Compound & Symmetry & Case & Theory & Remark & Result & lab value \\
\hline
GdCN2F & Pnma, #62 & - & DFT-r2SCAN & - & enthalpy of formation -1.8 eV/atom & - \\
TaTl2O4 & I4/mmm, #139 & - & DFT-r2SCAN & - & atomic volume 15 A^3/atom & - \\
AlSbO4 & P21/c, #14 & - & PBE0 & - & magnetization M 0.0 Bohr magnetons per atom & - \\
stannite HgCu2GeTe4 & I-42m, #121 & - & r2SCAN+rVV10 & - & elongation of the equilibrium crystal shape 1; degree of flatness of the equilibrium particle shape 1.09; percentage of total facet area from the dominant form in the equilibrium morphology 24 %; Wulff-averaged surface energy 0.49 J/m²; ΔEf (5 nm particle) -0.017 eV/atom; sphericity of the Wulff shape 0.97 & - \\
Ge7SiO16 & Pmmm, #47 & - & DFT-r2SCAN & - & D_calc 6.02 g/cc; E_hull (compound itself excluded from the hull) 29 meV atom⁻¹; E_coh 5.16 eV/atom & - \\
In8Mg2Na12Ge2Se5S19 & Pm, #6 & - & DFT-r2SCAN & - & B0 50 GPa & - \\
AlPt6Co3Nb20 & P2/m, #10 & neutral cobalt vacancy, Co-rich & DFT-r2SCAN & - & E_form 2.1 eV & - \\
VBO4 & P21/c, #14 & - & DFT-r2SCAN & - & magnetization M 0.0 Bohr magnetons per atom & - \\
ErW7Ir2 & P4/mmm & - & DFT-r2SCAN & - & D_calc 18.41 g/cc; E_hull (compound itself excluded from the hull) 147 meV atom⁻¹; density of states at the Fermi energy 0.43 per eV per atom & - \\
WO3 & P21/c & (001) surface & r2SCAN+U+rVV10 & - & VBM depth below vacuum 8.3 eV & - \\
MgNaP & P4/nmm, #129 & - & DFT-r2SCAN & - & atomic volume 21 A^3/atom & - \\
Li2Ni3Al2 & I4/mmm & - & DFT-r2SCAN & - & D_calc 4.62 g/cc; E_coh 3.85 eV/atom; density of states at the Fermi energy 0.358 per eV per atom & - \\
MnFe2HfSbP6O24 & P1, #1 & - & r2SCAN+U & - & magnetization M 0.0 Bohr magnetons per atom & - \\
GaInCs2TeS3 & C2/c, #15 & - & r2SCAN+rVV10 & - & magnetization M 0.0 Bohr magnetons per atom & - \\
CdP2Se3 & P3 & - & r2SCANh & - & magnetization M 0.0 Bohr magnetons per atom & - \\
Ca2Na3SbO6 & Fddd, #70 & - & DFT-r2SCAN & - & magnetization M 0.0 Bohr magnetons per atom & - \\
CoLi2O3 & C2/m, #12 & - & r2SCAN+U & - & calculated electronic band gap 1.6 eV & - \\
Na2Mg2NiAl22Ti2O41 & C2/m & - & DFT-r2SCAN & - & calculated electronic band gap 2.7 eV & - \\
Al2Ru3Ti (11-20) surface & P-3m1, #164 & - & DFT-r2SCAN & - & r2SCAN energy change on adsorption of N2 without dissociation -1.61 eV & - \\
Mo3CuBiO12 & P21/c, #14 & - & DFT-HSE06 & - & calculated direct gap Eg^dir 1.73 eV & - \\
ReCsO4 (001) surface & Pbcn, #60 & - & r2SCAN+rVV10 & perhaps lowered by a distortion & surface formation energy 0.2 J/m² & - \\
GaTaN2 & P63/mmc & interstitial H & DFT-r2SCAN & sensitive to the k-mesh & binding energy Eb of one inserted H atom -0.84 eV & - \\
Al2AuRu & P4/mmm, #123 & - & DFT-r2SCAN & - & D_calc 10.16 g/cc; E_hull (compound itself excluded from the hull) 14 meV atom⁻¹; E_coh 4.84 eV/atom; density of states at the Fermi energy 0.26 per eV per atom & - \\
BeTi2N & Cmcm, #63 & - & DFT-PBEsol & - & enthalpy of formation -1.1 eV/atom & - \\
TcSn16Ge8Si7 & P-4 & - & DFT-r2SCAN & - & enthalpy of formation 0.2 eV/atom & - \\
Rb7Al6Si6 & I4/mmm & - & r2SCAN+rVV10 & - & atomic volume 31 A^3/atom & - \\
TiAl20NiBaNa2O35 & P-1, #2 & - & DFT-r2SCAN & - & enthalpy of formation -3.1 eV/atom & - \\
SiO2 & Ibam, #72 & - & DFT-r2SCAN & - & D_calc 2.57 g/cc; E_hull (compound itself excluded from the hull) -386 meV atom⁻¹; E_coh 6.47 eV/atom & SiO2 (hexagonal): density 2650 kg/m³ (298 K); SiO2 (phase not stated): cohesive energy 424 kcal/mol \\
CoZr3As2 & Pnma, #62 & - & DFT-r2SCAN & - & highest magnetic moment on any atom 0.78 μ_B; μ_0M_s 0.00 T; magnitude of the spin polarization at the Fermi level 0.00 %; magnetic energy difference ΔE = E_other − EFM (lowest-energy other order) -8 meV per magnetic atom & - \\
half-Heusler SnGaLi (111) surface & F-43m, #216 & - & DFT-r2SCAN & - & surface formation energy 0.6 J/m² & - \\
In8Rh8RuNi7Mg8 (112) surface & I-4m2, #119 & - & RPBE & - & nitrogen adsorption energy calculated with the RPBE functional -0.82 eV; oxygen adsorption energy calculated with the RPBE functional -0.63 eV; RPBE adsorption energy of N relative to that of O -0.19 eV & - \\
Sn2Se3S & Pmmn, #59 & - & r2SCAN+rVV10 & - & D_calc 4.93 g/cc; E_hull (compound itself excluded from the hull) 81 meV atom⁻¹; E_coh 3.37 eV/atom & - \\